Computed values

According to HSE06 on r2SCAN geometries, slip by 1/3[1-100] on (0001) in CdSe [P63mc] (in the glide set) (remark: not checked against measurements) has a γ_us (normal relaxation only) of 562 mJ/m² and a γ-surface energy at the full slip vector, atoms relaxed only perpendicular to the slip plane of 5.2 mJ/m².